Computed values

* copper cobalt tin sulfide (CuCoSnS4) in Imma: r²SCAN distance to the next valence band 0.00 eV
* francium strontium tantalum oxide (FrSr2Ta3O10) in P4/mmm: r²SCAN distance to the next valence band 0.00 eV
* C28H29NO5 in P1: r2SCAN+rVV10 distance to the next valence band 1.04 eV
* cesium iridium telluride (CsIrTe2) in R3m: r2SCAN+rVV10 distance to the next valence band 0.18 eV
* SrGeTeO6 in P-31c: r²SCAN distance to the next valence band 0.00 eV
* rubidium zinc tin selenide (Rb2ZnSnSe4) in I-42m: r2SCAN+rVV10 distance to the next valence band 0.00 eV
* barium lanthanum gold selenide (BaLaAuSe3) in Cmcm: r2SCAN+rVV10 distance to the next valence band 0.05 eV
* GaICl in C2/m: r2SCAN+rVV10 distance to the next valence band 0.92 eV
* calcium niobium nitride (Ca2NbN3) in Cmc21: r²SCAN distance to the next valence band 0.07 eV
* magnesium arsenide (MgAs4) in P21/c: r²SCAN distance to the next valence band 0.69 eV
* potassium tin chloride (K2SnCl4) in Cmmm: r2SCAN+rVV10 distance to the next valence band 1.89 eV
* rubidium barium bromide (Rb2Ba3Br8) in C2/m: r2SCAN+rVV10 distance to the next valence band 0.00 eV
* ZnBe2F6 in C2/c: r²SCAN distance to the next valence band 0.00 eV
* skutterudite Co2Ge3S3: r²SCAN distance to the next valence band 0.68 eV
* SrGe2F6 in C2/m: r2SCAN+rVV10 distance to the next valence band 0.87 eV
* Li2Ga2Te3Se in C2: r2SCAN+rVV10 distance to the next valence band 0.17 eV